* L10-ordered MnIr: r²SCAN nearest neighbours (Mn–Ir) 2.65 Å